{"compound": "Al₄Ge₃Os₈Si₆", "space_group": "C2/c, no. 15", "system": "temperature: 300", "method": "HSE", "largest principal value of the lattice thermal conductivity tensor at 300 K (HSE06, phonon BTE) [W/(m·K)]": 2.52, "mean lattice contribution to the thermal conductivity at 300 K with all elements monoisotopic (Boltzmann equation, HSE06) [W/(m·K)]": 2.16, "4-phonon scattering normalised by total scattering for heat-transporting modes at 300 K (phonon Boltzmann equation, HSE06 hybrid DFT) [%]": 16.2, "thermal-conductivity-weighted median phonon mean free path at 300 K from HSE06 BTE calculations [nm]": 10.4, "κph(300 K) along a from HSE06 Boltzmann transport calculations [W/(m·K)]": 1.79, "lattice thermal conductivity along the b axis at 300 K from the Boltzmann transport equation with HSE06 [W/(m·K)]": 2.52}
{"compound": "Be₆CoFe", "space_group": "Fm-3m, no. 225", "method": "r²SCAN", "D_calc [g/cm3]": 4.10, "cohesive energy (E_coh) [eV per atom]": 4.19, "N(EF) [per eV per atom]": 0.296}